DFT results

Task: estimate the DFT-r2SCAN result for Zr<sub>2</sub>Al<sub>3</sub>C<sub>4</sub> in P6<sub>3</sub>/mmc, No. 194.
Answer: number of electrons in occupied 4d states per Zr atom 2.8, number of electrons in occupied 3p states per Al atom 1.5, number of electrons in occupied 2p states per C atom 3.7 and occupied C 2p band centre relative to E<sub>F</sub> -3.72 eV

Q: What does DFT-r2SCAN give for Y<sub>4</sub>ScIn in P2<sub>1</sub>/m, No. 11?
A: The enthalpy of formation is -0.1 eV atom⁻¹.

Q: What does DFT-r2SCAN give for Sr3ScZn4 in P4/mmm?
A: The Im ε<sub>inter</sub> at ħω = 0.5 eV is 119, the Im ε<sub>inter</sub> at ħω = 0.75 eV is 53, the Im ε<sub>inter</sub> at ħω = 1 eV is 26, the Im ε<sub>inter</sub> at ħω = 1.25 eV is 16, the Im ε<sub>inter</sub> at ħω = 1.5 eV is 12 and the Im ε<sub>inter</sub> at ħω = 2 eV is 9.9.

Q: What does DFT-HSE06 give for NiZrSe<sub>2</sub> in P2/m, No. 10?
A: The computed band gap is 0.0 eV.

Q: What does DFT-r2SCAN give for ordered ZrNiCuIn<sub>0.5</sub>Al<sub>0.5</sub> in P-4m2, No. 115?
A: The unscreened plasma frequency is 3.28 eV, the root mean square (RMS) electron velocity on the Fermi surface is 3.94 ×10⁵ m/s, the product of electrical resistivity ρ and carrier mean free path λ is 18.9 ×10⁻¹⁶ Ω m², the ω<sub>p</sub>,min is 3.20 eV, the maximum plasma frequency is 3.31 eV and the figure of merit ρλ along the optimal transport axis is 18.4 ×10⁻¹⁶ Ω m².

Q: What does DFT-r2SCAN give for PdAuF<sub>6</sub> in P-1, No. 2?
A: The bulk modulus is 35 GPa.

Task: estimate the r2SCAN+rVV10 result for La3SnO in Imm2.
Answer: average Bader volume of La 27.5 Å³, average Bader volume of Sn 43.6 Å³ and average Bader volume of O 13.4 Å³

Task: estimate the DFT-r2SCAN result for ZrNi<sub>15</sub>Ge<sub>4</sub> in P4/mmm, No. 123.
Answer: unscreened plasma frequency 1.76 eV, root mean square (RMS) electron velocity on the Fermi surface 1.57 ×10⁵ m/s, product of electrical resistivity ρ and carrier mean free path λ 29.2 ×10⁻¹⁶ Ω m², ω<sub>p</sub>,min 1.25 eV, maximum plasma frequency 1.97 eV and figure of merit ρλ along the optimal transport axis 24.7 ×10⁻¹⁶ Ω m²